Al in place of Hf at the 180° domain wall on (010) in polar orthorhombic (Pca21) HfO2, with the tetragonal pattern reversed and the polar layers in register, which is locally Pbca, at +1% biaxial strain across the polar axis, charge -1, defect at (0, 0, 0) of the non-polar parent's cell, one defect per 53 Å² of wall
functional: HSE06 on r2SCAN+rVV10 geometries
remark: not checked against measurements; uncorrected for its images' field, which can attract the wall
binding energy between defect and domain wall, Eb > 0 for attraction: 0.001 eV
absolute energy difference between the two domains: 0.001 eV

Y impurity replacing Hf at the 180° DW on (100) in the polar o-phase (Pca2_1) of HfO₂, defect at (0.5, 0, 0.5) of the nonpolar prototype cell, charge state -1, one per 51 Å² of a wall that preserves the tetragonal pattern and polar-layer registry
functional: PBEsol on r2SCAN+rVV10 geometries
remark: not checked against measurements; the fixed cell favours places midway through a step; uncorrected for its images' field, which can attract the wall
binding energy between defect and domain wall, Eb > 0 for attraction: 0.036 eV

(Si_Al, C_N) defect pair at the 180° domain wall parallel to (11-20) in hexagonal wurtzite AlN, armchair IDB, q = 0, defect sites (0.333, 0.667, 0) and (-0.333, 0.333, 0) in the nonpolar reference cell, 1 complex per 107 Å² of boundary
functional: r2SCAN+rVV10
remark: not checked against measurements
binding energy between defect and domain wall, Eb > 0 for attraction: 0.036 eV
absolute energy difference between the two domains: 0.000 eV

Y impurity replacing Zr at the 180° DW on (100) in the polar o-phase (Pca2_1) of ZrO₂, with the tetragonal pattern reversed and the polar layers in register, charge -1, defect at (0, 0, 0) of the non-polar parent's cell, one defect per 51 Å² of wall
functional: r2SCAN+rVV10
remark: not checked against measurements; uncorrected for its images' field, which can attract the wall
binding energy between defect and domain wall, Eb > 0 for attraction: 0.096 eV
absolute energy difference between the two domains: 0.001 eV

O-for-N substitution at the (21-30) 180° domain wall of wurtzite-structure AlN, IDB* wall with one kink per 2.5 unit cells, moving by kink propagation, q = +1, wall area per defect 82 Å²
functional: r2SCAN+rVV10
remark: not checked against measurements; uncorrected for its images' field, which can attract the wall
binding energy between defect and domain wall, Eb > 0 for attraction: 0.141 eV
absolute energy difference between the two domains: 0.000 eV

N substituting for O at a (011)-oriented head-to-tail 90° domain wall in ferroelectric orthorhombic HfO₂ (Pca21), a twin that exchanges b and c, by the operation (a,c,b), charge -1, defect at (0.25, 0.75, 0.25) of the non-polar parent's cell, O site 3-fold in one domain and 4-fold in the other, one defect per 74 Å² of wall
functional: r2SCAN+rVV10
remark: not checked against measurements; the periodic cell distorts the wall's potential step; the wall slides freely from some places; a deeper place may be missing; uncorrected for its images' field, which can attract the wall
binding energy between defect and domain wall, Eb > 0 for attraction: 0.066 eV

Zr in place of Ti at the 180° domain wall on (100) in tetragonal BaTiO3, with a and b clamped to SrTiO3, charge 0, defect at (0.5, 0.5, 0.5) of the non-polar parent's cell, one defect per 65 Å² of wall
functional: r2SCAN+rVV10
remark: not checked against measurements
binding energy between defect and domain wall, Eb > 0 for attraction: 0.028 eV
absolute energy difference between the two domains: 0.000 eV

O-site vacancy at the (100)-plane 180° domain wall in Pca2₁ orthorhombic HfO₂, with the tetragonal pattern reversed and the polar layers in register, charge +2, defect at (0.25, 0.75, 0.25) of the non-polar parent's cell, 3-fold O site, one defect per 51 Å² of wall
functional: HSE06 on r2SCAN+rVV10 geometries
remark: not checked against measurements; the wall slides freely from some places; the wall is held partway through a step, so it depends on the defects' spacing; uncorrected for its images' field, which can attract the wall
binding energy between defect and domain wall, Eb > 0 for attraction: 1.259 eV